Simulation summary

At the PET-OMat-S (machine-learned potential) level, V2Co3Ni (space group Cmmm) shows a bulk modulus of 218 GPa. According to DFT (r2SCAN), NbVO5 (space group #129) has a volume of 13 Å³ per atom. According to hybrid DFT (HSE06), BaNbP2O8 (space group C2/m) (+0.75% uniaxial strain along [100]) has an energy relative to the unstrained cell of 0.151 meV/atom and a uniaxial stress, positive in tension of 0.462 GPa. According to hybrid DFT (HSE06), AgCu3O2 (space group #3) (with the lattice vectors of InCu3O2) has a calculated band gap of 1.6 eV. According to DFT (r2SCAN), ordered Zn0.5Cd0.5N6 (space group #1) has a lattice constant a of 5.576 Å, a lattice constant b of 6.233 Å, a lattice constant c of 7.342 Å, a density of 2.723 g/cm³, a mean distance to the nearest neighbour of 1.297 Å and a shortest distance from Zn to its first shell of neighbours of 1.956 Å. At the sX-LDA level, magnesium carbodiimide (MgCN2) (space group #166) ([11-20] axis strained uniaxially by -1.6%) shows a calculated band gap of 4.6 eV. According to DFT (r2SCAN), W2IrNi (space group #25) (+3% uniaxial deformation along [100], cell otherwise fixed) (remark: without LO-TO splitting) has a top optical phonon of 217 cm⁻¹. At the DFT (LDA) level, ordered KNa0.5Li0.5S0.5Se0.5 (space group #25) shows a volume of 23 Å³ per atom.